Compound; Space group; Case; Theory; min. optical phonon freq. at Γ (imag. as negative) [cm⁻¹]; Average high-frequency dielectric constant; Directionally averaged long-wavelength refractive index
AlGaMgS₂SeTe; P1; (001) plane strained biaxially by +0.8%; r²SCAN; 75.12; 5.354; 2.314